formula  space group  case  method  remark  result
Heusler Co2FeGe  Fm-3m  -  DFT-PBE  -  mean magnitude of the group velocity on the Fermi surface 3.215 10⁵ m/s; largest single-site spin moment (m_max) 2.892 μB
SnZnS2  P4/mmm  -  rSCAN  -  mean magnitude of the group velocity on the Fermi surface 8.425 10⁵ m/s
W2MnFe  P4/mmm  at the lattice parameters of V2MnFe  DFT (LDA)  doubtful  mean magnitude of the group velocity on the Fermi surface 2.783 10⁵ m/s
PtCoO2  R-3m  -  DFT-PBE  -  mean magnitude of the group velocity on the Fermi surface 6.451 10⁵ m/s